First-principles data

At the PBEsol on HSE06 geometries level, Mg on Ga's site next to Mn on Ga's site in wurtzite GaN [P63mc] (charge +1, spin 1, about Cs symmetry, nucleus: Ga with 4 N at 1.92 to 2.04 Å, 3.2 Å from the atom with the most spin, mean of 2 alike) shows a C_Q(⁶⁹Ga) of 25.2 MHz and a Voronoi atomic spin population ρ of 0.010 electrons.